DFT results

When the 96 O atoms in amorphous InGaZnO$_{4}$ quenched at 3 K/ps (undefected host, quenched structure no. 7) is calculated with r2SCAN meta-GGA (remark: not checked against measurements; a learned potential made the glass), the average initial-state chemical shift in O 1s binding energy for the 5 atoms coordinated to 2 Ga and 1 Zn, with respect to the mean over all oxygen atoms is 0.19 eV, the average initial-state chemical shift in O 1s binding energy for the 7 atoms coordinated to 1 Ga and 2 Zn, with respect to the mean over all oxygen atoms is -0.34 eV, the average initial-state chemical shift in O 1s binding energy for the 12 atoms coordinated to 2 In and 1 Ga, with respect to the mean over all oxygen atoms is -0.29 eV, the initial-state O 1s core-level shift (CLS) averaged over the 5 sites bonded to 2 In, 1 Ga and 1 Zn and referenced to the mean binding energy of all O sites is 0.02 eV, the average initial-state chemical shift in O 1s binding energy for the 5 atoms coordinated to 2 In and 2 Zn, with respect to the mean over all oxygen atoms is 0.13 eV and the average initial-state chemical shift in O 1s binding energy for the 5 atoms coordinated to 3 In and 1 Ga, with respect to the mean over all oxygen atoms is 0.26 eV.